DFT results

At the ωB97X-D3(BJ) level, the vapor-phase ligand metathesis of BBr(CH$_{3}$)$_{2}$ with Al(CH$_{3}$)$_{3}$ giving B(CH$_{3}$)$_{3}$ and Al(CH$_{3}$)$_{2}$Br shows an interatomic distance R(B-C) of the newly created bond in the first product of 1.58 Å, a B-C Mayer BO (bond formed, product 1) of 1.19, a B Hirshfeld charge (first product) of 0.20 e, an Al-Br bond length in the second product (bond formed by the reaction) of 2.27 Å, a BO_Mayer(Al–Br) of the new bond in product 2 of 1.12 and a net charge on Al in the second product from Hirshfeld population analysis of 0.55 e.
According to ωB97X-D3(BJ), the gas-phase proton-transfer reaction B(CH$_{3}$)(OH)$_{2}$ + H$_{2}$O → B(OH)$_{3}$ + CH$_{4}$ has a length of the first reactant's boron–carbon bond undergoing reaction of 1.58 Å, a Mayer bond order of the first reactant's reacting boron–carbon bond of 1.19, a q$_{Hirshfeld}$(B) in the first reactant of 0.26 e, a r(H-O) for the reacting bond of reactant 2 of 0.96 Å and a Mayer bond order (MBO) of the reactive H–O bond in the second reactant of 1.00.